Simulation summary

Calculations on Mn1 Nb2 Ru1 (space group Fm-3m) with PBEsol yield a calculated band gap of 0.00 eV.

Calculations on Au4H4Se3S (space group Cm) with evGW0@r2SCAN yield a calculated band gap of 2.66 eV.

With LDA (VWN), we obtain for Sb2Se2Te (space group R-3m) a calculated band gap of 0.31 eV.

With GW (G0W0@r2SCAN), we obtain for Bi1 Br2 P1 Te2 (space group Pm) a calculated band gap of 1.01 eV.